Simulation summary

compound & symmetry & case & functional & volume [Å3/atom] \\
\hline
In0.5V1.5O3 & C2/c & random mixed crystal & r2SCAN+U & 10.8 \\
Cr0.5Sc0.5N & Fm-3m & random mixed crystal & DFT (r2SCAN) & 10.1 \\
PdGeBi & C2/m & - & r2SCAN+rVV10 & 22.2 \\
ordered TiI0.5Br1.5 & Pmn2_1 & - & r2SCAN+U+rVV10 & 29.4 \\
Al1.25Ga0.75O3 & C2/m & random mixed crystal & DFT (r2SCAN) & 9.8 \\
Mg0.5Sc0.5Pd3 & Pm-3m & random mixed crystal & DFT (r2SCAN) & 15.5 \\
BeAg2Cl4 & I-42m & - & r2SCAN+rVV10 & 20.9 \\
Y0.25Gd1.75Ti2O7 & Fd-3m & random mixed crystal & DFT (r2SCAN) & 11.9 \\